r2SCAN ΔSCF on HSE06 geometries gives a Ga atom (bonded to 3 N at 1.97 to 2.10 Å and 1 Ga at 2.67 Å; 1.8 Å from the defect's centre; 5.8 Å into the GaN from the interface at the Ga face (0001) of GaN) at an N vacancy (charge -1; 5.9 Å into the GaN from the interface at the N face (000-1) of GaN) in a stack of SiO2 on the polar faces of GaN (remark: atoms' shifts narrowly missed their lab check; one small model of the interface) a Ga 2p core-level shift (CLS) from the mean binding energy inside the GaN in the absence of the defect of -0.78 eV.

HSE06 ΔSCF on r2SCAN geometries gives a Ga atom (with a share of the trapped electrons; neighbours O at 1.88, 1.90 and 1.91 Å; nearest metal In at 2.66 Å; 3.06 Å from the defect) at interstitial H (charge -1; as a hydroxyl; nearest metals Ga at 2.4 Å, Zn at 2.5 Å, Zn at 2.9 Å, Zn at 2.9 Å and Ga at 3.1 Å) in a-InGaZnO$_4$ cooled at a rate of 3 × 10¹² K/s (remark: not checked against measurements; a learned potential made the glass; metals trap two of the electrons, and in HSE06 such forms are almost never as stable as charge +1; without the cell's charged background, about 0.2 eV higher per unit of positive charge) a gallium 2p core-level binding energy minus its mean value in the film without defects of -0.53 eV.

r2SCAN ΔSCF predicts that a Ga atom (with a share of the trapped electrons; neighbours O at 1.82, 1.89 and 1.89 Å; nearest metal In at 3.05 Å; 1.81 Å from the defect) at an O vacancy (charge 0; the missing O was bonded to 2 In and 1 Ga; nearest metals Ga at 1.8 Å, In at 2.1 Å, In at 2.6 Å, In at 3.1 Å and In at 3.2 Å) in amorphous mixed oxide of indium, gallium and zinc in the atomic proportions 10:1:1 (remark: not checked against measurements; a learned potential made the glass; it may ionize in a larger cell) has a gallium 2p core-level binding energy minus its mean value in the film without defects of -0.77 eV.

LAK ΔSCF on r2SCAN geometries predicts that a Ga atom (neighbours O at 1.84, 1.87, 1.93 and 2.15 Å; H at 1.73 Å; nearest metal Ga at 3.10 Å; 1.73 Å from the defect) at an O vacancy holding one H (charge +1; as H on metal; the missing O was bonded to 2 In and 1 Ga; nearest metals Ga at 1.7 Å, In at 2.2 Å, In at 2.3 Å, Zn at 2.7 Å and Zn at 3.5 Å) in amorphous mixed oxide of indium, gallium and zinc in the atomic proportions 4:2:3 (remark: not checked against measurements; a learned potential made the glass; without the cell's charged background, about 0.2 eV higher per unit of positive charge) has a gallium 2p core-level binding energy minus its mean value in the film without defects of 0.23 eV.

HSE06 ΔSCF on r2SCAN geometries predicts that a Ga atom (with a share of the trapped electrons; neighbours O at 1.87, 1.91 and 1.92 Å; nearest metal In at 2.66 Å; 1.61 Å from the defect) at an O vacancy (charge 0; the missing O was bonded to 3 In and 1 Ga; nearest metals Ga at 1.6 Å, In at 1.8 Å, In at 2.4 Å, In at 2.7 Å and In at 3.4 Å) in amorphous mixed oxide of indium, gallium and zinc in the atomic proportions 3:1:1 (remark: not checked against measurements; a learned potential made the glass) has a gallium 2p core-level binding energy minus its mean value in the film without defects of -0.27 eV.

LAK ΔSCF on r2SCAN geometries gives a Ga atom (neighbours O at 1.81, 1.82 and 1.88 Å; H at 1.66 Å; nearest metal Ga at 3.01 Å; 1.66 Å from the defect) at an O vacancy holding two H (charge +2; as one H on metal and a hydroxyl; the missing O was bonded to 2 In and 1 Ga; nearest metals Ga at 1.9 Å, In at 2.3 Å, In at 2.3 Å, Ga at 3.6 Å and In at 3.7 Å) in a-InGaO (In:Ga = 1:1) (remark: not checked against measurements; a learned potential made the glass; without the cell's charged background, about 0.2 eV higher per unit of positive charge) a gallium 2p core-level binding energy minus its mean value in the film without defects of 0.21 eV.

HSE06 ΔSCF on r2SCAN geometries predicts that a Ga atom (neighbours O at 1.88, 1.92, 1.93 and 2.32 Å; H at 1.53 Å; nearest metal Ga at 3.08 Å; 1.53 Å from the defect) at an O vacancy holding one H (charge -1; as H on metal; the missing O was bonded to 1 In and 2 Ga; nearest metals Ga at 1.7 Å, In at 1.8 Å, Ga at 2.3 Å, Ga at 3.2 Å and Ga at 3.3 Å) in amorphous mixed oxide of indium, gallium and zinc in the atomic proportions 1:4:1 (remark: not checked against measurements; a learned potential made the glass; metals trap two of the electrons, and in HSE06 such forms are almost never as stable as charge +1; without the cell's charged background, about 0.2 eV higher per unit of positive charge) has a gallium 2p core-level binding energy minus its mean value in the film without defects of -0.54 eV.

HSE06 ΔSCF on r2SCAN geometries predicts that a Ga atom (neighbours O at 1.81, 1.82, 1.85 and 1.86 Å; nearest metal In at 3.02 Å; 2.65 Å from the defect) at interstitial H (charge +1; as a hydroxyl; nearest metals Zn at 2.5 Å, In at 2.6 Å, Ga at 2.6 Å, In at 2.7 Å and In at 3.0 Å) in amorphous In-Ga-Zn oxide (In:Ga:Zn = 4:1:1) (remark: not checked against measurements; a learned potential made the glass; without the cell's charged background, about 0.2 eV higher per unit of positive charge) has a gallium 2p core-level binding energy minus its mean value in the film without defects of -0.52 eV.

HSE06 ΔSCF on r2SCAN geometries predicts that C replacing O paired with Ge replacing Ga in β-Ga$_2$O$_3$ (#12) (charge -1, on the O site with 4 Ga at 1.87 to 2.07 Å and the Ga site with 4 O at 1.84 to 1.87 Å, atom: Ga with 1 C at 1.95 Å and 5 O at 1.96 to 2.23 Å, 1.9 Å from the defect) (remark: such values missed their lab check, which had only other elements) has a Ga 2p BE shift referenced to the same crystallographic site in the pristine host of -1.16 eV and a Ga 2p binding energy minus its site-averaged value in the defect-free lattice of -1.21 eV.

r2SCAN ΔSCF gives a Ga atom (neighbours O at 1.89, 1.94, 1.94, 1.95 and 2.13 Å; nearest metal Zn at 2.80 Å; 1.7 Å from the defect) at an O vacancy (charge +2; the missing O was bonded to 2 Ga and 1 Zn; nearest metals Ga at 1.7 Å, Zn at 1.9 Å, Ga at 1.9 Å, Zn at 3.3 Å and In at 3.3 Å) in amorphous mixed oxide of indium, gallium and zinc in the atomic proportions 1:1:2 (remark: not checked against measurements; a learned potential made the glass; the structure isn't a minimum in HSE06; includes a lasting rearrangement of the glass; without the cell's charged background, about 0.2 eV higher per unit of positive charge) a gallium 2p core-level binding energy minus its mean value in the film without defects of 0.44 eV.

r2SCAN ΔSCF predicts that a vacancy of As in CuAu-I ordered InGaAs2 (P-4m2) (In and Ga in alternate (001) planes (the real alloy is mostly random), charge +1, atom: Ga with 3 As at 2.40 to 2.41 Å, 3.0 Å from the defect) (remark: such values missed their lab check, which had only other elements; one k-point can split like atoms by about 0.3 eV) has a Ga 2p XPS chemical shift relative to the defect-free host of 0.64 eV, an initial-state component of the gallium 2p XPS chemical shift, referenced to the defect-free host of 0.72 eV and a final-state contribution to the Ga 2p core-level shift relative to the perfect crystal of -0.08 eV.

PBEsol ΔSCF on HSE06 geometries gives a Ga atom (bonded to 3 As at 2.37 to 2.42 Å; 3.3 Å from the defect's centre; 3.9 Å into the In0.5Ga0.5As from the interface) at an As vacancy (charge +3; 1.9 Å into the In0.5Ga0.5As from the interface) in a stack of Al2O3 on cation-terminated In0.5Ga0.5As(001) (remark: atoms' shifts narrowly missed their lab check; one small model of the interface; the alloy is an ordered stand-in; includes a wider rearrangement of the stack; a bond of the stack has broken) a Ga 2p CLS vs. the same atom with the defect absent of 0.74 eV, an initial-state Ga 2p binding energy shift relative to the same atom in the defect-free structure of 0.88 eV and a contribution of final-state screening to the gallium 2p XPS shift compared with the same atom without the defect of -0.14 eV.

HSE06 ΔSCF predicts that a Ga atom (bonded to 4 O at 1.79 to 2.09 Å and 1 Cl at 2.52 Å; bonded to the added Cl; 0.5 Å into the amorphous InGa3Zn2O8 from the interface) at an O vacancy with added Cl (charge +1; 0.8 Å into the amorphous InGa3Zn2O8 from the interface) in a stack of non-crystalline Al$_2$O$_3$ layer over a non-crystalline InGa$_3$Zn$_2$O$_8$ underlayer (remark: atoms' shifts narrowly missed their lab check; one small model of the interface) has a Ga 2p CLS vs. the same atom with the defect absent of 0.85 eV.

r2SCAN ΔSCF gives a Ga atom (with a share of the trapped electrons; neighbours O at 1.94, 2.01 and 2.02 Å; nearest metal Zn at 2.72 Å; 1.62 Å from the defect) at an O vacancy (charge 0; the missing O was bonded to 1 Ga and 3 Zn; nearest metals Ga at 1.6 Å, Zn at 1.8 Å, Zn at 2.5 Å, Zn at 2.7 Å and Ga at 3.6 Å) in a-GaZnO (Ga:Zn = 1:1) (remark: not checked against measurements; a learned potential made the glass) a gallium 2p core-level binding energy minus its mean value in the film without defects of -0.66 eV.

r2SCAN ΔSCF gives a Ga atom (with a share of the trapped electrons; neighbours O at 1.89, 1.94 and 1.95 Å; nearest metal In at 2.81 Å; 1.81 Å from the defect) at an O vacancy holding one H (charge -1; as H on metal; the missing O was bonded to 1 In, 2 Ga and 1 Zn; nearest metals Ga at 1.8 Å, In at 2.0 Å, In at 2.2 Å, Zn at 2.5 Å and In at 3.2 Å) in amorphous mixed oxide of indium, gallium and zinc in the atomic proportions 1:2:1 (remark: not checked against measurements; a learned potential made the glass; the structure isn't a minimum in HSE06; metals trap two of the electrons, and in HSE06 such forms are almost never as stable as charge +1; without the cell's charged background, about 0.2 eV higher per unit of positive charge) a gallium 2p core-level binding energy minus its mean value in the film without defects of -0.81 eV.

PBEsol ΔSCF on r2SCAN geometries gives P replacing Ga in zinc-blende AsGa (#216) (charge 0, atom: Ga with 4 As at 2.42 to 2.48 Å, 3.9 Å from the defect) (remark: such values missed their lab check, which had only other elements; metastable, as the same atoms form a lower defect; one k-point can split like atoms by about 0.3 eV) a Ga 2p XPS chemical shift relative to the defect-free host of -0.22 eV.

r2SCAN ΔSCF gives Ga on Zn's site next to Na on Zn's site in wurtzite ZnO (P63mc) (charge 0, atom: Ga with 4 O at 1.83 to 1.88 Å, part of the defect) (remark: such values missed their lab check, which had only other elements) a Ga 2p core-level binding energy shift relative to substitutional Ga on the Zn site in charge state +1 of -0.51 eV, an initial-state component of the Ga 2p XPS chemical shift, referenced to gallium substituting for zinc in the +1 charge state of -0.53 eV and a final-state component of the Ga 2p CLS (vs. Ga_Zn with q = +1) of 0.02 eV.

PBEsol ΔSCF on r2SCAN geometries gives Al replacing Ga in α-GaN (charge 0, atom: Ga with 4 N at 1.95 Å, 3.2 Å from the defect) (remark: such values missed their lab check, which had only other elements) a Ga 2p XPS chemical shift relative to the defect-free host of 0.02 eV.

r2SCAN ΔSCF predicts that a Ga atom (neighbours O at 1.82, 1.82 and 1.82 Å; H at 1.66 Å; nearest metal Zn at 3.10 Å; 1.66 Å from the defect) at an O vacancy holding two H (charge 0; as two H on metals; the missing O was bonded to 2 In and 1 Ga; nearest metals Ga at 1.8 Å, In at 2.1 Å, Zn at 3.0 Å, In at 3.2 Å and Zn at 3.4 Å) in amorphous mixed oxide of indium, gallium and zinc in the atomic proportions 5:1:6 (remark: not checked against measurements; a learned potential made the glass; includes a lasting rearrangement of the glass) has a gallium 2p core-level binding energy minus its mean value in the film without defects of 0.25 eV.

HSE06 ΔSCF predicts that a Ga atom (bonded to 4 As at 2.45 Å; 2.1 Å into the GaAs from the interface) in a stack of commensurately strained Al$_{0.25}$Ga$_{0.75}$As on (001) GaAs (remark: atoms' shifts narrowly missed their lab check; one small model of the interface; the alloy is an ordered stand-in) has a ΔE$_B$(Ga 2p) referenced to the average line position inside the GaAs of 0.00 eV.

r2SCAN ΔSCF gives a Ga atom (neighbours O at 1.85, 1.89, 2.04 and 2.08 Å; H at 1.63 Å; nearest metal Ga at 3.00 Å; 1.63 Å from the defect) at an O vacancy holding one H (charge -1; as H on metal; the missing O was bonded to 2 In and 2 Ga; nearest metals Ga at 1.9 Å, Ga at 2.4 Å, In at 2.5 Å, In at 2.6 Å and In at 2.7 Å) in a-InGaO (In:Ga = 1:2) (remark: not checked against measurements; a learned potential made the glass; metals trap two of the electrons, and in HSE06 such forms are almost never as stable as charge +1; without the cell's charged background, about 0.2 eV higher per unit of positive charge) a gallium 2p core-level binding energy minus its mean value in the film without defects of 0.02 eV.

LAK ΔSCF on r2SCAN geometries gives a Ga atom (neighbours O at 1.79, 1.83, 1.92 and 1.93 Å; nearest metal Zn at 2.93 Å; 2.41 Å from the defect) at interstitial H (charge +1; as a hydroxyl; nearest metals Ga at 2.4 Å, Zn at 2.5 Å, Zn at 2.6 Å, Ga at 2.8 Å and Zn at 3.1 Å) in a-GaZnO (Ga:Zn = 1:2) (remark: not checked against measurements; a learned potential made the glass; without the cell's charged background, about 0.2 eV higher per unit of positive charge) a gallium 2p core-level binding energy minus its mean value in the film without defects of 0.47 eV.

r2SCAN ΔSCF gives a Ga atom (neighbours O at 1.81, 1.86, 1.91 and 1.92 Å; nearest metal Ga at 2.78 Å; 2.18 Å from the defect) at an O vacancy (charge +2; the missing O was bonded to 3 Ga; nearest metals Ga at 2.2 Å, Ga at 2.2 Å, Ga at 2.8 Å, Ga at 3.3 Å and Zn at 3.4 Å) in a-GaZnO (Ga:Zn = 2:1) (remark: not checked against measurements; a learned potential made the glass; includes a lasting rearrangement of the glass; without the cell's charged background, about 0.2 eV higher per unit of positive charge) a gallium 2p core-level binding energy minus its mean value in the film without defects of 0.65 eV.

LAK ΔSCF on r2SCAN geometries predicts that a Ga atom (neighbours O at 1.82, 1.83, 1.88 and 2.03 Å; nearest metal Ga at 2.73 Å; 1.92 Å from the defect) at an O vacancy (charge +2; the missing O was bonded to 3 Ga and 1 Zn; nearest metals Ga at 1.9 Å, Zn at 2.4 Å, Ga at 2.4 Å, Ga at 2.5 Å and Ga at 3.2 Å) in amorphous Ga-Zn oxide (Ga:Zn = 5:1) (remark: not checked against measurements; a learned potential made the glass; without the cell's charged background, about 0.2 eV higher per unit of positive charge) has a gallium 2p core-level binding energy minus its mean value in the film without defects of 1.01 eV.